Within r2SCAN-L, InGaBP3 [Cm] is found to have a theoretical band gap of 0.74 eV. LaRh₂Si₂N [#139] (under biaxial strain of +4.5% in the (100) plane, other dimensions fixed) was studied in DFT-HSE06 (remark: without LO-TO splitting), where its top optical phonon equals 778 cm-1. Within DSH+SOC, AuGeTaO5 [C2/c] (on the lattice of AgGeTaO5) is found to have a theoretical band gap of 3.31 eV. Within rev-vdW-DF2, GaAl₂As₂Sb [#8] is found to have a volume of 25.3 Å³/atom. KZnSb [P-6m2] was studied in DFT-r2SCAN, where its energy of formation equals -0.51 eV/atom. Within PET-OMat-S (machine-learned potential), BaSrH₃Cl [#12] is found to have an energy of formation of -1.10 eV/atom. Ba2ZrSnO6 [Fm-3m] was studied in DFT-r2SCAN, where its shear modulus (Hill average) equals 99.66 GPa, its Young's modulus (Hill average) equals 248.2 GPa, its elastic constant C11 equals 303.2 GPa, its elastic constant C12 equals 92.21 GPa and its elastic constant C44 equals 95.97 GPa. Ti₂Al₅Ag [#38] was studied in DFT-HSE06, where its net moment equals 0.16 μB/atom. ordered Ga₀.₅Al₀.₅N [#115] (+0.8% biaxial strain parallel to (001)) was studied in DFT-r2SCAN, where its strain normal to the (001) plane equals -0.898 %. AlNiP [#139] was studied in DFT (LDA), where its energy of formation equals -0.48 eV/atom. Within DFT-HSE06, Mg₂BN₂I [#15] is found to have an energy of formation of -1.02 eV/atom. Within HSE06+BSE, ilmenite-type ZnTiO₃ is found to have a binding energy of the lowest direct exciton of 0.408 eV, an energy of the lowest bright exciton of 4.407 eV and a refractive index at 589 nm with excitons of 2.404.